Calculated properties

r²SCAN gives K2CrF4 (space group #139) a largest atomic moment of 3.15 μB, a magnetisation of 0.41 T and a lead of parallel spins over the best other order of 0.0 meV per magnetic atom.
r2SCAN+U predicts that InVCl2F2 (space group #123) has a largest atomic moment of 1.52 μB, a magnetisation of 0.00 T and a lead of parallel spins over the best other order of -21 meV per magnetic atom.